HISS gives an N vacancy with added Cl near the interface of Al2O3 on Al0.25Ga0.75N(0001) (1.5 Å into the Al0.25Ga0.75N from interface 1, the Ga face, (0001), of Al0.25Ga0.75N against Al2O3) (remark: one site in one model; a metastable level in HSE06; the same calculation in HSE06 missed its lab check) a (+2/+1) charge transition level above the VBM of Al0.25Ga0.75N of 4.05 eV and a (+1/0) charge transition level above the VBM of Al0.25Ga0.75N of 3.89 eV.

r2SCAN on r2SCAN+rVV10 geometries predicts that Sn-doped 2H-MoS2 (P63/mmc) with 4.17% of Mo sites substituted (7.7×10²⁰ cm⁻³) (bulk layered material, dopants in the neutral charge state, periodically repeated, pristine-host r2SCAN+rVV10 cell, C2v (mm2) point symmetry at the dopant site, without SOC) (remark: not checked against measurements; another form is close in energy, and other methods may prefer it; its carriers are neither clearly free nor bound) has a net magnetic moment per dopant of 1.95 Bohr magnetons, a Sn magnetic moment of 0.03 Bohr magnetons and a magnetic moment μ_NN on the neighbors of Sn of 0.06 Bohr magnetons.

rev-vdW-DF2 gives the loss of one H atom from adsorbed CHOH to the Ir(100) surface, leaving HCO* and H* (remark: not checked against measurements) a Δ_rE for separately adsorbed species of -0.55 eV.

HSE06 gives a Si dangling bond (backed by two Si and one Ge, a model of the Pb1 centre) with added F near the interface of Si0.5Ge0.5(001)/SiO2 interface with Si0.5Ge0.5 pseudomorphically strained to Si (depth in Si0.5Ge0.5 = 1.0 Å, relative to interface 1) (remark: one site in one model; shallow levels aren't counted; a lower structure may be missing) a thermodynamically stable charge state for all Fermi levels in the Si0.5Ge0.5 gap of 0.00 e.

HISS + one-dimensional multiphonon theory with HSE06 coupling gives In on Si's site next to interstitial C in diamond cubic Si (space group Fd-3m) (net spin 1 μB at charge 0 and 0 μB at charge -1) (remark: other routes probably dominate; such values missed their lab check badly, and real capture can be far faster) a direct multiphonon electron capture cross-section at 300 K, charge state 0 of 2.6e-18 cm².

optB88-vdW on rev-vdW-DF2 geometries gives an ordered monolayer of the carboxylic acid C11H5F17O2 (R-COOH → RCOO* + ½ H2, R = 1H,1H,2H,2H-perfluorodecyl) on bare Pd(111) (remark: not checked against measurements; r2SCAN+rVV10's magnetism here may be an artefact; a small difference, which magnifies errors) a ΔE per added molecule (3.05 → 3.81 molecules/nm², ΔE < 0 favorable) of -1.3 eV.

LAK on r2SCAN geometries predicts that an O atom (bonded to 2 In, 1 Ga and 1 Zn at 1.87 to 2.43 Å) in amorphous In-Ga-Zn-O (In:Ga:Zn = 2:1:3) (no defects, quench #6) (remark: such values missed their lab check; a learned potential made the glass) has an oxygen-17 quadrupolar coupling C_Q of -3.19 MHz.

DD-r2SCAN gives a Mo atom occupying a Zr lattice site in m-zirconium oxide (minimum-energy configuration at every charge state) (remark: not checked against measurements) a (0/+) charge transition level above the VBM of 2.92 eV, a dε(+1/0)/dP, referenced to the VBM of 14 meV/GPa and a pressure coefficient of the (+1/0) transition level relative to the conduction band, as depth below the CBM of -12 meV/GPa.

r2SCAN+rVV10 gives a shorted metal/ferroelectric/metal capacitor with a tetragonal PbTiO3 (001) film (space group P4mm) between a SrO-ended SrRuO3(001) bottom contact and an Ag(001) top contact (film of 17 cation planes, TiO2-terminated on both sides, cubic SrRuO3 perovskite and fcc silver adopting the film's in-plane lattice, abrupt single-domain model, polarized away from the top interface, planes counted from the interface P points away from) (remark: not checked against measurements; the top electrode is strained by up to 5.0%) an out-of-plane polar off-centering of cations relative to anions in cation plane 7 of 0.25 angstrom, an out-of-plane polar off-centering of cations relative to anions in cation plane 8 of 0.31 angstrom, an out-of-plane polar off-centering of cations relative to anions in cation plane 9 of 0.25 angstrom, an out-of-plane polar off-centering of cations relative to anions in cation plane 10 of 0.31 angstrom, an out-of-plane polar off-centering of cations relative to anions in cation plane 11 of 0.25 angstrom and an out-of-plane polar off-centering of cations relative to anions in cation plane 12 of 0.31 angstrom.

r2SCAN predicts that a Ti atom occupying a Ce lattice site in ceria (cerium(IV) oxide) (space group Fm-3m, #225) (remark: this charge state isn't settled) has a distance between Ti and its nearest neighbor O in the +4 charge state of 1.90 angstrom and a Ti off-site displacement, q = +4 of 0.72 angstrom.

RPBE on r2SCAN+rVV10 geometries predicts that a wurtzite Al0.67Sc0.33N(0001) film sandwiched between Ti-terminated TiN(111) electrodes under short-circuit conditions (8 cation planes thick, ordered alloy with zigzag chains of the rarer cation, rock-salt TiN strained to fit the film, abrupt single-domain model, with Al in place of all the outermost cations at its top interface, polarized away from the top interface) (remark: the same calculation in HSE06 missed its lab check; the electrode is strained by up to 5.6%) has an electron SBH at the interface on the tail side of the polarization vector of 0.60 eV, an electron Schottky barrier height with polarization pointing toward the interface of 1.65 eV, a hole SBH at the interface on the tail side of the polarization vector of 2.55 eV and a Schottky barrier for holes Φ_Bp (P toward the contact) of 1.50 eV.

ωB97X-D3(BJ) predicts that the TS of the silylation NiCl2(g) + Si2Cl6(g) → Ni(SiCl3)Cl(g) + SiCl4(g) (singlet-state reaction) (remark: spin-contaminated) has a bond-forming Si···Cl distance of 3.26 angstrom and a Si–Cl Mayer bond order (forming bond) of 0.05.